Simulation summary

Compound & Space group & System & Functional & Remark & Specific surface energy [J m⁻²] \\
\hline
AlB₂(101̄1) surface & P6/mmm & t_film = 14.2 Å & LDA & doubtful: it includes the strain energy of another functional's geometry & 1.82 \\
PdNiGe(101̄0) surface & P6̄2m & t_film = 16.1 Å & HSE12s & doubtful: it includes the strain energy of another functional's geometry & 1.61 \\
Ta₆W₅Mo(010) surface & Immm & t_film = 20.4 Å & HISS & doubtful: it includes the strain energy of another functional's geometry & 3.38 \\
AuIn₈Bi₂(001) surface & C2/m & t_film = 14.5 Å & PBEsol & - & 0.36 \\
PdSnS & Pca21 & (010) surface, 12.2 Å film & SCAN+rVV10 & doubtful: this method may have relaxed the cell to another structure than the given one & 1.11 \\
In₄GaP₄Sb(010) surface & Imm2 & t_film = 4.2 Å & HSE06 & doubtful: it includes the strain energy of another functional's geometry & 0.48 \\
Ti₃Ni₅(110) surface & P4/mmm & t_film = 6.5 Å & r²SCAN+rVV10 & - & 2.25 \\
SrCuO4 & P-1 & (001) surface, 18.4 Å film & r²SCAN+D3(BJ) & - & 0.80 \\